Within DFT (r2SCAN), monoclinic SrNi₃ZnAl (No. 10) is found to have an EPC constant λ of 0.294 and an electron mean free path at room temperature of 7.880 nm.
Within DFT (r2SCAN), C54 TiSi₂ ((010)-plane biaxial strain: +2%, cell clamped out of plane) is found to have an EPC constant λ of 0.323 and an electron mean free path at room temperature of 10.54 nm.